compound & space group & case & theory & calculated minimum direct energy gap [eV] \\
\hline
SnPtO₄ & I4₁md, no. 109 & - & HSE06 & 2.711 \\
PbB₂SnO₆ & R-3, no. 148 & under uniaxial strain of +2% in the [0001] direction & r2SCAN0+SOC & 6.289 \\